First-principles data

We ran hybrid DFT (HSE06) on a N dopant on an O site in monoclinic hafnia (in its lowest form at each charge) (remark: an unsure charge correction; not checked against measurements) and found that its pressure dependence of the (+4/+2) level above EV, d(ET − EV)/dP is -17 meV/GPa and its pressure dependence of the (+4/+2) level depth below EC, d(EC − ET)/dP is 18 meV/GPa. We ran hybrid DFT (HSE06) on orthorhombic TaNiGe (Pnma) (r2SCAN structure, axes b < a < c) and found that its ballistic conductance per unit area across the (001) plane is 0.307 ×10¹⁵ S/m², its ballistic conductance per unit area across the (100) plane is 0.468 ×10¹⁵ S/m², its ballistic conductance per unit area across the (010) plane is 0.358 ×10¹⁵ S/m², its ballistic conductance per unit area across the (110) plane is 0.360 ×10¹⁵ S/m², its ballistic conductance per unit area across the (101) plane is 0.414 ×10¹⁵ S/m² and its ballistic conductance per unit area across the (011) plane is 0.347 ×10¹⁵ S/m². When a C atom (in C2H6Al; bonded to 3 H and Al, and to Al of the surface) of reacted AlMe3 (split into C2H6Al (on Al and O) and CH3 (on Al)) on bare a-Al2O3 (coverage 0.90 per nm²) is calculated with HSE06 ΔSCF on r2SCAN+rVV10 geometries (remark: its lab check passed, but had no case like this; one small patch, and a learned potential made the glass; other products may be lower), the C 1s core ionization energy (relative to the vacuum level of the surface with no adsorbate, calibrated using one experimental peak) is 290.65 eV. We ran transition-state theory on RPBE//r2SCAN+rVV10 on the reaction BH3 → BH2* + H* (dissociative adsorption) on uncovered TiN(100) surface (1.16 nm² cell) (remark: r2SCAN+rVV10 missed its lab check on barriers; its electronic state is in doubt) and found that its log10(k/s⁻¹) from the adsorbed state at 100 °C is -6.2, its log10(k/s⁻¹) from the adsorbed state at 200 °C is -1.9, its log10(k/s⁻¹) from the adsorbed state at 300 °C is 0.9 and its log10(k/s⁻¹) from the adsorbed state at 400 °C is 2.9.